Computed values

When a nitrogen antisite on the aluminum site in wurtzite aluminium nitride (charge -3, spin 1/2, about C1 symmetry, nucleus: Al with 4 N at 1.81 to 1.90 Å, 2.33 Å from the atom with the most spin) is calculated with DD-PBE0 on HSE06 geometries, the ²⁷Al C_Q is -7.31 MHz and the local spin population from Voronoi analysis is 0.006 electrons. When a chlorine dopant on an oxygen site adjacent to a vacant aluminum site in alpha-aluminum(III) oxide (charge +1, spin 1/2, about C1 symmetry, nucleus: Al with 5 O at 1.77 to 2.05 Å and 1 Cl at 2.57 Å, 4.8 Å from the atom with the most spin) is calculated with r²SCAN on HSE06 geometries (remark: the ground state is unsure), the ²⁷Al C_Q is 5.90 MHz and the local spin population from Voronoi analysis is 0.007 electrons.